First-principles data

formula; space group; system; theory; remark; net magnetic moment [μB/atom]
MnPtPd2; P4/mmm; -; r²SCAN; -; 1.2
Mn-Fe-Pt-Pd compound Mn2FePtPd2; P4mm; constrained to the Mn2FePtNi2 lattice; GGA-PBEsol; -; 1.9
Mn-Fe-Co-Pt compound MnFe8Co3Pt4; P4mm; -; r²SCAN; -; 2.1
Ba3SrFe2Se9 (barium strontium iron selenide); P3m1; -; r²SCAN; not the ground state; 0.0
Na2AuCoO4; Pm; at 8 GPa; HSE; -; 0.0
YbFe2O4 (ytterbium iron oxide); C2/m; -; AK13; 4f moments left out; 0.0
Ce2O3; P-3m1; -4.5% biaxial strain in the (11-20) plane, other dimensions held; r²SCAN; -; 0.4
Co2Pd2Cu; I4mm; -; AM05; -; 0.7